{"formula": "La3InO6", "sg": "Cmc2_1, No. 36", "xc": "TASK", "theoretical TASK band gap indirectness (E_dir − Eg) [eV]": 0.10}
{"formula": "Os2GeSi2", "sg": "Pbcn, No. 60", "xc": "TASK", "theoretical TASK band gap indirectness (E_dir − Eg) [eV]": 0.00}
{"formula": "Be3GePN5", "sg": "C2, No. 5", "xc": "TASK", "theoretical TASK band gap indirectness (E_dir − Eg) [eV]": 0.23}